DFT results

At the LDA+U level, VSc₂AsO₈ (I4̄m2) (remark: doubtful: it includes the strain energy of another functional's geometry) shows a mixing enthalpy with respect to I41/amd ScVO₄ and I41/amd ScAsO₄ of 0.929 meV atom⁻¹.